v2-sregTM predicts that tetragonal SrFe2Se4 (space group I4/m, #87) (ε_biax = +0.8% in the (001) plane) has a magnetic moment of 0.60 μB per atom.

vdW-DF3-opt2 predicts that tetragonal Na2BrI (space group P4/mmm, #123) has an E_f of -1.65 eV/atom.